Calculated properties

Ir3 Zn1 (space group I4/mmm, #139), (1 0 0) surface, 7.6 Å thick layer by vdW-DF3-opt2 => work function 5.48 eV
Ag7Al (space group P-1), neutral Ag interstitial, 24-atom cell, Ag-rich by SevenNet-l3i5 (machine-learned potential) => defect formation energy 1.80 eV
pyrite-type SiN2, Cd_Si, 1 out of 16 by r²SCAN => substitution energy 8.29 eV
Al1 Ga2 Sr2 (space group C2/m, #12), (0 1 0) surface, 9.2 Å thick layer by SOGGA => density of states within about 0.2 eV of the Fermi level 0.704 states/eV per atom
Ba1 Ni1 O3 (space group P6_3mc, #186), Cd_Ni, 1 out of 6 by GGA-PBEsol => lattice constant a 5.589 Å, lattice constant c 4.994 Å, mean distance from the doped site to its 6 nearest neighbours 2.215 Å, change in volume per atom 4.275 %
Zr2TiS6, neutral S vacancy (next to 2 Ti and 1 Zr) in a sheet, 27-atom cell, from the pure elements by GGA-PBEsol => defect formation energy 1.89 eV
Y2Sc2GaN5 (space group R-3m), neutral Sc interstitial, 30-atom cell, from the pure elements by TM (remark: doubtful: it includes the strain energy of another functional's geometry) => defect formation energy 1.81 eV
Ir1 Ti1 Zn2 (space group F-43m, #216), (1 1 0) surface, 10.8 Å thick layer by HISS+SOC => calculated band gap 0.00 eV